Calculations on the aqueous cleavage of the Si-F bond of Si(OH)3-F by water (helped by F⁻) (associative attack at 1 molar etchant, with 3 more water molecules included explicitly) with DLPNO-CCSD(T)/CBS//B3LYP-D4 plus ωB97M-V/SMD solvation (remark: this method missed its lab check; the change with temperature is unreliable) yield a lg(k/s⁻¹) per bond from Eyring theory at 80 °C and c(etchant) = 1 mol/L of 1.2.
With HSE06 on r2SCAN+rVV10 geometries, we obtain for a free-standing (101) film of 7 cation layers cut from polar orthorhombic (Pca21) Hf0.5Zr0.5O2 (polar axis c, Hf and Zr in alternate planes, bare) (remark: not checked against measurements) an energy of the parent bulk crystal relative to the bulk monoclinic (P21/c) phase of 66.5 meV per cation and a vacuum-level shift on going from the negatively to the positively polarised face of -2.03 eV.
With ωB97M-V//ωB97X-D3(BJ), we obtain for gas-phase dissociative attachment (e + Co(CO)(NO)(N2) → NO⁻ + Co(CO)(N2)) (remark: not checked against measurements; the double hybrid and the other functionals disagree; spin-contaminated) a thermochemical onset at 0 K of 1.34 eV.
With ωB97X-D3(BJ), we obtain for the gas-phase reaction Ru(C2H5)Cp(CO)2 + Si(OH)(CH3)(OSiH3)2 → Ru(OSi(CH3)(OSiH3)2)Cp(CO)2 + C2H6 (second reactant: a molecular model of a silanol beside a methyl; surface modeled: a low-k organosilicate) a molar reaction entropy Δ_rS at T = 298 K and p = 1 bar of -55.0 J/(mol K) and a ZPE correction to ΔH_rxn of 0.3 kJ/mol.
With transition-state theory on ωB97M-V//r2SCAN+rVV10, we obtain for the reaction BuSH → SBu* + H* (by S-H scission, opening one of the surface's Si-N bonds; BuSH = butanethiol) on β-Si3N4(0001) with 6.0 OH and 6.0 NH per nm² (1.50 nm² cell, gas at 10 Pa) (remark: r2SCAN+rVV10 missed its lab check on sticking probabilities; a higher saddle may lie on the way; a lower path may exist; the slab has a lower form; with estimated vibrations) a base-10 logarithm of the unimolecular rate constant from the adsorbed state in s⁻¹ at 250 °C of -12.9.
With r2SCAN-D4//ωB97X-D3(BJ), we obtain for gaseous GeMeI2 (name: diiodo(methyl)germanium) (remark: not checked against measurements) a vertical ionisation energy (VIE) of 7.96 eV, an adiabatic ionization energy of 7.26 eV and an adiabatic electron affinity E_ea of 2.94 eV.
With HSE06 + Boltzmann transport with a constant mean free path, we obtain for Sr2Pd2Al (space group Fdd2, No. 43) (r2SCAN cell and atomic positions, with b > a > c) (remark: not checked against measurements) an orbital MR (B ⊥ I, Bλ = 100 T nm, three-axis average) of 3.0 %, an orbital MR (B ⊥ I, Bλ = 1000 T nm, three-axis average) of 71 %, an orbital Δρ_∥/ρ_0 averaged over three axes at Bℓ = 100 T·nm of 0.98 % and an orbital Δρ_∥/ρ_0 averaged over three axes at Bℓ = 1000 T·nm of 14 %.
Calculations on Pca21-phase Hf0.5Zr0.5O2 doped with 6.25% Y and 6.25% Gd (cation-site basis) and containing 3.12% compensating O vacancies (O-site basis) (stress-free, Hf14Zr14Y2Gd2O62 SQS supercell, one configuration) with DFT-PBEsol yield an average low-frequency dielectric constant at constant strain of 25.7, a static dielectric tensor component ε_11 at fixed strain, with 1 along the long axis a of 21.8, an ε_22^S (static) of 25.9 and a static relative permittivity ε_r along the polar c-axis at constant strain of 29.5.
Calculations on Si(OEt)4 adsorbed on bare rutile TiO2(110) (molecularly adsorbed at 0.87 per nm²) with r2SCAN+rVV10 (remark: at best metastable, as a reacted form is lower in r2SCAN+rVV10) yield a net Bader charge of the adsorbate of 0.10 e and a VL shift upon adsorption of -1.05 eV.
With LAK on r2SCAN geometries, we obtain for an In atom (bonded to 4 O; 3.33 Å from the defect) at an O vacancy (charge +2; the missing O was bonded to 3 In and 1 Zn; nearest metals In at 2.2 Å, In at 2.6 Å, Zn at 2.7 Å, In at 2.7 Å and In at 3.3 Å) in amorphous In-Ga-Zn oxide (In:Ga:Zn = 2:1:1) (remark: such values missed their lab check, which had only other elements; a learned potential made the glass; includes a lasting rearrangement of the glass) a quadrupole coupling constant C_Q of ¹¹⁵In of -242 MHz.
With r2SCAN+rVV10, we obtain for the band of the rock of SiH2 bonded to Si (mixed with the wag of SiH2 bonded to Si; one mode per cell) at the reacting site after the step Si2H6(g) → Si2H5* + H* (at the two atoms of one dimer (bare Si and bare Si)) on clean, 2×1-reconstructed (001) face of silicon (2.4 nm² surface cell) (remark: the product may have lower forms) a contribution of the assigned motion to the band of 44 %.
With DFT (LDA), we obtain for tetragonal (P42/nmc) HfO2 (clamped to the polar phase's (011) plane at -3% biaxial strain, in its own lowest orientation) (remark: the same calculation in r2SCAN+rVV10 missed its lab check; the tetragonal cell is distorted, and is tetragonal only on average) an average low-frequency dielectric constant at constant strain of 17.6, an out-of-plane static permittivity at fixed strain, fourfold axis about 45° from the film normal of 14.1, a smallest principal value of ε_r^S (static) of 13.2, an intermediate principal static dielectric constant (strain-clamped) of 18.8 and a greatest principal value of the static relative permittivity tensor at zero strain change of 20.7.
Calculations on an In atom (neighbours O at 2.11, 2.15, 2.18, 2.20 and 2.21 Å; nearest metal In at 3.13 Å; 2.14 Å from the defect) at an O vacancy (charge +1; the missing O was bonded to 3 In and 1 Ga; nearest metals In at 1.9 Å, In at 2.1 Å, Ga at 2.2 Å, In at 2.7 Å and Ga at 3.3 Å) in non-crystalline In-Ga oxide of metal composition In:Ga = 2:1 with LAK on r2SCAN geometries (remark: not checked against measurements; a learned potential made the glass; the isotropic part lacks core polarization; this form is never the stable one in HSE06) yield an isotropic hyperfine parameter a for In-115 of 767 MHz, a smallest-magnitude eigenvalue of the In-115 hyperfine matrix of 721 MHz, an intermediate-magnitude principal value of the ¹¹⁵In hyperfine tensor of 722 MHz and a largest-magnitude principal value of the ¹¹⁵In hyperfine tensor of 857 MHz.
Calculations on an N atom (bonded to 2 C and Zr, and to Mo of the surface; one of 3 alike) of intact adsorbed ZrCp(NMe2)3 on clean Mo(110) surface (coverage 0.89 × 10¹⁴ cm⁻²) with PBEsol ΔSCF on r2SCAN+rVV10 geometries (remark: its lab check passed, but had no case like this) yield an E_B(N 1s) (E_F = 0, calibrated to one experimental line) of 398.95 eV.
With rev-vdW-DF2, we obtain for hfac adsorbed on Ir(111) (hfac: hexafluoroacetylacetonate) a net Bader charge of the adsorbate of -1.08 e, a change in work function due to adsorption of one adsorbate per 1.61 nm² of 0.20 eV and a wavenumber of the stiffest harmonic adsorbate mode of 3031 cm⁻¹.
With HSE06 on r2SCAN geometries, we obtain for an O atom (bonded to 2 In and 1 Ga; 3.07 Å from the defect) at interstitial H (charge +1; as a hydroxyl; nearest metals Zn at 2.6 Å, In at 2.6 Å, In at 2.7 Å, Ga at 3.4 Å and Ga at 3.4 Å) in a-InGaZnO4 obtained at a quenching rate of 270 K ps⁻¹ (remark: such values missed their lab check; a learned potential made the glass) a ¹⁷O quadrupolar coupling constant C_Q of 5.78 MHz.
Calculations on Au on the Al site in alpha-Al2O3 (defect charge -2, Au in a relaxed off-site position, scattering by free carriers excluded, 1e20 defects per cm³, mean over crystal directions) with r2SCAN + T-matrix and Boltzmann transport (remark: this method missed its lab check on dopants that give free carriers; the defect's scattering is probably a little low) yield a lattice thermal conductivity κ_L at room temperature for a boundary mean free path of 20 nm of 10.3 W/(m K), a lattice thermal conductivity κ_L at room temperature for a boundary mean free path of 100 nm of 15.7 W/(m K) and a lattice thermal conductivity κ_L at room temperature for a boundary mean free path of 1000 nm of 20.8 W/(m K).
Calculations on tetragonal SrSi2 (at the r2SCAN equilibrium geometry) with LAK + Boltzmann transport with a constant mean free path (remark: not checked against measurements) yield an orbital MR (B ⊥ I, Bλ = 100 T nm, three-axis average) of 2.2 %, an orbital MR (B ⊥ I, Bλ = 1000 T nm, three-axis average) of 47 %, an orbital Δρ_∥/ρ_0 averaged over three axes at Bℓ = 100 T·nm of 1.2 % and an orbital Δρ_∥/ρ_0 averaged over three axes at Bℓ = 1000 T·nm of 20 %.
Calculations on an O atom (bonded to 1 Ga and 3 Zn; 3.07 Å from the defect) at an O vacancy (charge 0; the missing O was bonded to 1 Ga and 2 Zn; nearest metals Ga at 1.5 Å, Zn at 1.6 Å, Zn at 2.6 Å, Ga at 2.9 Å and Zn at 3.7 Å) in amorphous In-Ga-Zn oxide (In:Ga:Zn = 1:3:6) with DFT (r2SCAN) (remark: such values missed their lab check; a learned potential made the glass; includes a lasting rearrangement of the glass) yield a ¹⁷O quadrupolar coupling constant C_Q of 2.99 MHz and an electric field gradient asymmetry parameter of 0.60.
With CCSD(T)//ωB97X-D3(BJ), we obtain for the gas-phase ion-pair formation e⁻ + CuH2 → CuH⁺ + H⁻ + e⁻ (remark: not checked against measurements) a thermochemical onset at 0 K of 9.97 eV.
With PBE0-D3(BJ)/SMD//B3LYP-D4 with 12 explicit outer waters, we obtain for the ligand exchange reaction [Ru(H2O)6]³⁺ + C3H3N2⁻ → [Ru(C3H4N2)(OH)(H2O)4]²⁺ + H2O in water (ligand, in any protonation state: pyrazole) (remark: the same calculation in ωB97M-V/SMD missed its lab check; the method's mean absolute error on like measurements is 2.2 log units) a log10 of the complex formation constant at 25 °C of 18.7.
With ωB97M-V/SMD//B3LYP-D4 with 12 explicit outer waters, we obtain for the displacement of 2 H2O from [TiO(H2O)5]²⁺(aq) by C2H8O7P2(aq) to form [Ti(C2H7O7P2)(OH)(H2O)3]²⁺(aq) (ligand, in any protonation state: 1-hydroxyethane-1,1-diphosphonate) (remark: not checked against measurements, and ωB97M-V/SMD's mean absolute error on binding constants is 1.8 log units) a decimal logarithm of the equilibrium constant K at 25 °C of 2.8 and a ΔG°_rxn(25 °C) of -15.7 kJ/mol.
With ωB97M-V/C-PCM//B3LYP-D4, we obtain for the aqueous cleavage of the Si-O bond of Si(OH)3-OHf(OH)3 (a cluster model of a silicate of Hf) by HF2⁻ (3 further explicit waters, etchant at 1 mol/L, associative path) (remark: this method missed its lab check; the metal has fewer neighbors than in many solids, so may react far more easily than its film; the metal may hold too few waters; forms with a further bridge, which can be much lower, were left out) a ΔG‡ at 25 °C (maximum rise in G from the reactants or any prior minimum) of 47.7 kJ/mol and a lg(k/s⁻¹) per bond from Eyring theory at 25 °C and c(etchant) = 1 mol/L of 4.4.
With LC-ωPBE-D3(BJ)/SMD//B3LYP-D4 with no outer waters, we obtain for the aqueous equilibrium [ScF4(H2O)2]⁻ + F⁻ ⇌ [ScF5(H2O)]²⁻ + H2O (remark: the same calculation in ωB97M-V/SMD missed its lab check; the method's mean absolute error on like measurements is 8.8 log units) a log10 of the complex formation constant at 25 °C of 9.9.